We ran r²SCAN-D4//ωB97X-D3(BJ) on the gas-phase dissociative ionization e⁻ + SnCl2(NMe2)2 → SnCl2(NMe2) + NMe2⁺ + 2 e⁻ (remark: not checked against measurements; a ground state's spin is unsure; the ion is taken intact, though it has a lower isomer) and found that its thermodynamic threshold energy at 0 K is 10.33 eV.
We ran optB88-vdW on rev-vdW-DF2 geometries on an ordered monolayer of the carboxylic acid C13H26O2 (R-COOH → RCOO* + H*, R = dodecyl, H* on a surface anion) on (001) face of bare monoclinic HfO$_{2}$ (remark: not checked against measurements; a small difference, which magnifies errors; at one density or more, includes a rearrangement of the surface) and found that its differential reaction energy per molecule from 2.53 to 3.79 molecules/nm² (negative = favorable) is -3.8 eV.
When substitutional N on the O site in amorphous Ga-Zn-O (Ga:Zn = 1:2) (O site originally coordinated by Ga (1.89 Å) and three Zn (1.96, 2.01 and 2.02 Å)) is calculated with DD-PBE0 (remark: a learned potential made the glass; not checked against measurements, and a related check on crystals missed; one site in one model), the (+/-) defect level below the bottom of the conduction band is 1.35 eV and the (+/-) defect level above the top of the valence band is 2.67 eV.
We ran PBE0-D3(BJ)//ωB97X-D3(BJ) on the gas-phase dissociative electron attachment e⁻ + SiMe(OMe)3 → Si(OMe)3⁻ + CH3 (remark: not checked against measurements) and found that its thermodynamic threshold energy at 0 K is 2.69 eV.
We ran HSE06 on r²SCAN geometries on an O atom (bonded to 2 In and 1 Ga; 2.81 Å from the defect) at an O vacancy (charge 0; the missing O was bonded to 3 In and 1 Ga; nearest metals In at 1.7 Å, Ga at 1.7 Å, In at 2.6 Å, In at 2.8 Å and In at 3.5 Å) in amorphous In-Ga-Zn oxide (In:Ga:Zn = 3:1:1) (remark: such values missed their lab check; a learned potential made the glass; the sign means little, as η is near 1) and found that its electric quadrupole coupling constant C_Q of the O-17 nucleus is 4.87 MHz.
We ran transition-state theory on optB88-vdW//r²SCAN+rVV10 on the reaction Mo(cht)(CO)3 → Mo(cht)(CO)2* + CO (Mo(cht)(CO)3 = tricarbonyl(cycloheptatriene)molybdenum) at a full inhibitor layer of ethanol (bound by EtOH + OH* → C2H5O* + H2O; 5.4 per nm²) on amorphous Al$_{2}$O$_{3}$ with 7.2 OH per 100 Å² of surface (1.11 nm² supercell, gas pressure 10 Pa) (remark: not checked against measurements; from a constrained structure, not a true saddle; one patch of a glass that a learned potential made; the slab has a lower form; with estimated vibrations) and found that its base-10 logarithm of the unimolecular rate constant from the adsorbed state in s⁻¹ at 250 °C is -40.2.
When the gas-phase abstraction TS for WOCl$_{4}$ + H → WOCl$_{3}$ + HCl (doublet PES) is calculated with ωB97X-D3(BJ), the magnitude of the imaginary wavenumber is 687 cm^-1, the Σq_Hirshfeld (atoms of reactant 1) is -0.03 e and the integrated spin density on the atoms of reactant 1 is 0.28.
We ran DFT-r2SCAN on a sulfur dopant on an oxygen site (SO) in YAG (Y$_{3}$Al$_{5}$O$_{12}$) [Ia$\bar{3}$d] and found that its QTAIM charge of the S atom with the defect in the +6 charge state is 2.61 e, its QTAIM charge of the S atom with the defect in the +4 charge state is 1.07 e, its QTAIM charge of the S atom with the defect in the +2 charge state is -0.37 e and its QTAIM charge of the S atom with the defect in the 0 charge state is -1.50 e.
We ran DFT-HSE06 on O on N's site next to interstitial H in wurtzite AlN [P63mc] (charge +1, spin 1/2, about Cs symmetry, nucleus: N with 4 Al at 1.87 to 1.90 Å, 2.33 Å from the atom with the most spin, mean of 2 alike) (remark: this charge is never the stable one) and found that its p-orbital spin population in the atom's PAW sphere is 0.043 electrons.
We ran r²SCAN + Boltzmann transport on atomically rough fcc Ir(100) (Ir adatoms on random lattice sites, θ = 0.5 ML) (configurational average (2 samples), supercell area A = 118 Å²) (remark: this method missed its lab check) and found that its diffuse scattering fraction 1 - p (0 for specular scattering) is 0.858 and its one surface's contribution to (ρ − ρ$_{0}$)d in a thick film is 6.36 μΩ cm nm.
When an isolated Pd⁰–Pt⁰ atom pair (most stable electronic state found within the spin-unrestricted approach) is calculated with scalar-relativistic LDA (remark: unlike r2SCAN's), the net unpaired electron count at an internuclear distance of 0.45 Å is 2 and the net unpaired electron count at an internuclear distance of 1.3 Å is 2.
When a surface O atom (bonded to Si, and to Ta of the adsorbate; 0.5 Å below the adsorbate-free surface's top heavy atom) beside reacted Ta(NMe2)5 (split into C8H24N4Ta (on O) and C2H6N (on Si)) on amorphous SiO$_{2}$ after drying, with 1.4 free OH/nm² and exposed, strained Si centers (surface coverage 0.69 nm⁻²) is calculated with HSE06 ΔSCF on r²SCAN+rVV10 geometries (remark: its lab check passed, but had no case like this; one small patch, and a learned potential made the glass; the surface is metastable, as it has a lower form; other products may be lower), the O 1s core-level binding energy (CLBE, from the surface's pre-adsorption vacuum level, aligned to one measured peak) is 535.93 eV and the O 1s BE shift from the substrate signal is -2.23 eV.
We ran HSE06 on r²SCAN geometries on a Ga atom (bonded to 5 O; 2.94 Å from the defect) at interstitial H (charge +1; as a hydroxyl; nearest metals Ga at 2.5 Å, In at 2.6 Å, In at 2.7 Å, In at 2.9 Å and Ga at 2.9 Å) in amorphous InGaZnO$_{4}$ (remark: such values missed their lab check; a learned potential made the glass; includes a lasting rearrangement of the glass; the sign means little, as η is near 1) and found that its ⁷¹Ga quadrupolar coupling constant C_Q is -10.7 MHz.
When GaN (wurtzite), Lu content 33.3% of cation sites (zero stress, one Ga$_{32}$Lu$_{16}$N$_{48}$ special quasirandom structure (SQS), single-domain) is calculated with r²SCAN+rVV10 (remark: not checked against measurements), the stiffness matrix element C11 is 261 GPa, the stiffness matrix element C12 is 135 GPa, the stiffness matrix element C13 is 122 GPa, the stiffness matrix element C33 is 225 GPa and the stiffness matrix element C44 is 71 GPa.
When a vacancy on N's site in beta-Si3N4 [P63/m] (6h N site, charge +1, no free-carrier scattering, 1e20 defects/cm³, averaged over directions) is calculated with HSE06 (partly with r²SCAN force constants) + T-matrix and Boltzmann transport (remark: the same calculation in r2SCAN missed its lab check on dopants that give free carriers; the defect's scattering is probably a little low; this method makes the pure crystal's conductivity far too high; a lower structure may have been missed; this charge state may not be the stable one), the increase in inverse thermal conductivity at 300 K is 7.1 m K/kW.
When hcp Ca [P6$_{3}$/mmc] (at the r2SCAN equilibrium geometry) is calculated with LAK, the average Fermi velocity is 5.37 ×10⁵ m/s.
We ran DFT-r2SCAN on an O atom (neighbours Ga at 1.87 Å (which has 4 O), Zn at 1.88 Å (3 O), Zn at 1.91 Å (4 O); 2.86 Å from the defect) at an O vacancy (charge +2; the missing O was bonded to 2 In and 2 Zn; nearest metals In at 2.4 Å, Zn at 2.5 Å, Zn at 2.5 Å, In at 2.7 Å and Zn at 3.0 Å) in amorphous mixed oxide of indium, gallium and zinc in the atomic proportions 5:1:3 (remark: such values missed their lab check; a learned potential made the glass) and found that its electric quadrupole coupling constant C_Q of the O-17 nucleus is 5.44 MHz and its EFG asymmetry parameter η is 0.38.
When the molecular O$_{2}$ interstitial defect in amorphous GaZnO (Ga/Zn = 1/1) (charge -1, as a superoxide ion, with O bonded to Zn at 2.21 Å, and O bonded to Ga at 2.05 Å, Zn at 2.21 Å) is calculated with DFT-r2SCAN (remark: a learned potential made the glass), the d_O–O is 1.325 Å, the harmonic wavenumber of the highest localised defect vibration (host immobilised) is 1169 cm^-1 and the Bader charge averaged over those O atoms is -0.40 e.
When an O atom (bonded to 1 In and 2 Ga; 2.73 Å from the defect) at an O vacancy holding one H (charge +1; as H on metal; the missing O was bonded to 1 In and 2 Ga; nearest metals Ga at 1.8 Å, In at 1.9 Å, Ga at 2.2 Å, Ga at 3.6 Å and Ga at 3.7 Å) in amorphous mixed oxide of indium, gallium and zinc in the atomic proportions 1:2:1 is calculated with LAK on r²SCAN geometries (remark: such values missed their lab check; a learned potential made the glass; includes a lasting rearrangement of the glass), the electric quadrupole coupling constant C_Q of the O-17 nucleus is 4.56 MHz.
We ran r²SCAN+rVV10//rev-vdW-DF2 on AlClF on Al-terminated Al$_{3}$Ta(110) (remark: the same calculation in rev-vdW-DF2 missed its lab check) and found that its formation energy (reference phases: Al(s), HCl(g), HF(g), H$_{2}$(g)) is -3.64 eV.
When As on B's site in BN [F-43m] (charge +1, 1 unpaired electron, no free-carrier scattering) is calculated with PBEsol (partly with r²SCAN force constants) + T-matrix and Boltzmann transport (remark: the same calculation in r2SCAN missed its lab check on dopants that give free carriers; the defect's scattering is probably a little low; leaves out scattering by the defect's spin or reorientation; from a small supercell, whose images affect the defect strongly), the n$_{defect}$ for a 10% reduction in κ$_{L}$ at 300 K is 2.4e+18 cm⁻³ and the n$_{defect}$ for a 50% reduction in κ$_{L}$ at 300 K is 4.5e+19 cm⁻³.
When CaF2 [Fm-3m] (fluorite-type structure, in shear on (111) along [11-2], other stresses relaxed) is calculated with DFT-r2SCAN, the small-strain shear modulus is 50 GPa.
When Ta-site W in amorphous TaN (avg. over sites) is calculated with DFT-r2SCAN (remark: not checked against measurements; a learned potential made the glass; some hops don't start from their lowest state; sites were chosen for an easy hop of the host's atom), the migration barrier into a neighboring Ta vacancy is 1.44 eV.
We ran transition-state theory on r²SCAN+rVV10 on MoO2Cl2 adsorbed on a full inhibitor layer of butanethiol (bound by BuSH → C4H9S* + ½ H2; 5.4 per nm²) on clean platinum (111) surface (1.67 nm² supercell, gas pressure 10 Pa) (remark: not checked against measurements; with estimated vibrations) and found that its log10 of the equilibrium fractional coverage by the intact molecule at 400 °C, ignoring reactions is -8.9.